Simulation summary

## Ag5Pt2H4 (#65), spin-orbit: if heavy
the bands' velocities (r²SCAN, with PBEsol's spin-orbit correction) results
plasma energy in r2SCAN, with any correction for spin-orbit coupling: 5.64 eV

## HfB (#63), spin-orbit: if heavy
the bands' velocities (r²SCAN, with PBEsol's spin-orbit correction) results
plasma energy in r2SCAN, with any correction for spin-orbit coupling: 5.11 eV

## Zn5Au5Ca2 (#47)
the bands' velocities (r²SCAN, with PBEsol's spin-orbit correction) results
plasma energy in r2SCAN, with any correction for spin-orbit coupling: 5.95 eV

## VTaTi2C4 (#119), spin-orbit: if heavy
the bands' velocities (r²SCAN, with PBEsol's spin-orbit correction) results
plasma energy in r2SCAN, with any correction for spin-orbit coupling: 4.84 eV

## W2RhPt3 (Cm)
the bands' velocities (r²SCAN, with PBEsol's spin-orbit correction) results
plasma energy in r2SCAN, with any correction for spin-orbit coupling: 5.60 eV